Simulation summary

| crystal | space group | system | method | result |
|---|---|---|---|---|
| UCu2As2 | P-3m1 | Ag_Cu defect, 1-in-12 replacement | GGA-PBEsol | density of states within about 0.4 eV of the Fermi energy 1.035 states/eV per atom; DOS spin polarization near EF 91.61 %; net μ_spin per cell 12 μ_B; highest spin moment of any atom 1.829 μ_B |
| CuO | P42/mmc | Sn substituting for Cu, 1 in 16 | GGA-PBEsol | energy of substitution -0.49 eV |